Calculated properties

C2HK5N4 (P4/ncc)
functional: r2SCAN+rVV10
elastic constant C11: 54.3 GPa
elastic constant C12: 17.3 GPa
elastic constant C13: 17.8 GPa
elastic constant C33: 56.4 GPa
elastic constant C44: 10.6 GPa
elastic constant C66: 15.7 GPa

monoclinic Au₂Ba₃Sr₂ (No. 12)
functional: DFT (r2SCAN)
logarithmic volume derivative of the magnetic moment: -0.42

trigonal Br₆KNaTe (No. 149)
functional: r2SCAN+rVV10
n(K 3p) per atom summed over filled states: 6.0
normalized first moment of the occupied K 3p projected density of states about the VBM: -12.09 eV
n(Te 5s) per atom summed over filled states: 2.0
normalized first moment of the occupied Te 5s projected density of states about the VBM: -10.64 eV
n(Te 5p) per atom summed over filled states: 2.8
n(Br 4p) per atom summed over filled states: 5.5

monoclinic Mg₄Pd₂Sn₃ (No. 12)
functional: DFT (r2SCAN)
real part of the dielectric constant at a wavelength of 633 nm: -6.9
absorptive part ε_2 of the complex permittivity for 633 nm light: 18

monoclinic NSe₅Zr₄ (No. 12)
functional: DFT (r2SCAN)
V_zz(N): -1.70 ×10²¹ V/m²
EFG asymmetry parameter η at the N site: 0.25
absolute value of the nuclear quadrupole coupling constant of nitrogen: 0.839 MHz
highest N NQR frequency: 0.683 MHz

tetragonal Ag₄F₆Zn (No. 128)
functional: DFT (r2SCAN)
n(Ag 4d) per atom summed over filled states: 9.9
normalized first moment of the occupied Ag 4d projected density of states about the VBM: -0.99 eV
n(Zn 3d) per atom summed over filled states: 10
normalized first moment of the occupied Zn 3d projected density of states about the VBM: -4.19 eV
n(F 2p) per atom summed over filled states: 5.7
normalized first moment of the occupied F 2p projected density of states about the VBM: -3.51 eV

rhombohedral Au₂NiPt (No. 160)
functional: DFT (r2SCAN)
formation energy per atom: 0.0 eV per atom

triclinic NbO₇Y₃ (No. 2)
functional: DFT (r2SCAN)
n(Y 4d) per atom summed over filled states: 1.1
normalized first moment of the occupied Y 4d projected density of states about the VBM: -2.30 eV
n(Nb 4d) per atom summed over filled states: 2.5
normalized first moment of the occupied Nb 4d projected density of states about the VBM: -3.74 eV
n(O 2p) per atom summed over filled states: 4.9
normalized first moment of the occupied O 2p projected density of states about the VBM: -1.87 eV

monoclinic La₂O₄ (No. 12)
functional: DFT (r2SCAN)
r2SCAN-calculated gap in the absence of spin-orbit effects: 3.22 eV

orthorhombic Ba₂S₃Sr (No. 71)
functional: hybrid DFT (HSE06)
theoretical minimum direct band gap: 3.34 eV
theoretical band gap in the presence of spin-orbit coupling: 3.14 eV

rhombohedral Al₃Hf₂Zn (No. 166)
functional: DFT (r2SCAN)
unscreened Drude plasma energy: 3.37 eV
minimum unscreened plasma energy over polarizations: 3.25 eV
lowest plasmon frequency: 15.98 eV
solar energy absorption of an opaque layer: 44 %
visible transmittance T_vis at a film thickness of 10 nm: 16 %
hyperbolic bandwidth: 0.00 eV

trigonal Cl₆CsNaSb (No. 149)
functional: hybrid DFT (HSE06)
theoretical energy band gap: 1.0 eV

Co2IrO6 (P42/mnm)
functional: r2SCAN+U
average electron effective mass: 3.00 m₀

tetragonal Al₈Pd₄Sr (No. 139)
functional: DFT (r2SCAN)
atomic volume: 17 A^3/atom

Co2Pt2O7 (Fd-3m)
functional: r2SCAN+U
n(Co 3d) per atom summed over filled states: 7.1
cobalt 3d band centre (filled states only, Fermi level at zero): -3.03 eV
n(Pt 5d) per atom summed over filled states: 7.4
platinum 5d band centre (filled states only, Fermi level at zero): -4.06 eV
n(O 2p) per atom summed over filled states: 4.9
oxygen 2p band centre (filled states only, Fermi level at zero): -3.65 eV

tetragonal Fe₄LaSi₄ (No. 87)
functional: DFT (r2SCAN)
V_zz(Si): -3.61 ×10²¹ V/m²
EFG asymmetry parameter η at the Si site: 0.70

V3Ru (Cmcm)
functional: DFT (r2SCAN)
interband part of Im ε(ω) at a photon energy of 3 eV: 29
interband part of Im ε(ω) at a photon energy of 5 eV: 11

Ca2Ag3Zn4 (Fmmm)
functional: DFT (r2SCAN)
unscreened plasma frequency: 5.23 eV
root-mean-square Fermi velocity: 7.06 ×10⁵ m/s
ρλ: 13.8 ×10⁻¹⁶ Ω m²
minimum plasma energy ħω_p: 5.13 eV
largest principal plasma frequency: 5.32 eV
resistivity × MFP along the best axis: 13.5 ×10⁻¹⁶ Ω m²

monoclinic Ca₄Se₃Te (No. 13)
functional: hybrid DFT (HSE06)
theoretical minimum direct band gap: 2.64 eV
theoretical band gap in the presence of spin-orbit coupling: 2.45 eV
theoretical lowest direct energy gap with spin–orbit effects: 2.45 eV

MgTiFe4 (F-43m)
functional: DFT (r2SCAN)
elastic shear modulus: 58.5 GPa
Young's modulus (Y): 148 GPa
Poisson's ratio: 0.27
calculated density: 6.03 g/cm3
bulk modulus B: 107 GPa
A_U: 0.62

L21 Cu₂InY
functional: DFT (r2SCAN)
yttrium 4d density of states at the Fermi energy per eV per yttrium atom: 0.66
copper 3d density of states at the Fermi energy per eV per copper atom: 0.084
indium 5s density of states at the Fermi energy per eV per indium atom: 0.015
indium 5p density of states at the Fermi energy per eV per indium atom: 0.32

orthorhombic Ag₂Cs₄PSb (No. 38)
functional: r2SCAN+rVV10
Bader partial charge averaged over Cs sites: 0.70 e
Bader partial charge averaged over Ag sites: -0.27 e
Bader partial charge averaged over Sb sites: -1.06 e
Bader partial charge averaged over P sites: -1.18 e

orthorhombic C₁₂H₈Br₂N₄Ni (No. 43)
functional: r2SCAN+rVV10
theoretical minimum direct band gap: 2.38 eV

monoclinic BaCuSbTe₃ (No. 11)
functional: r2SCAN+rVV10
splitting of the top two valence bands: 0.23 eV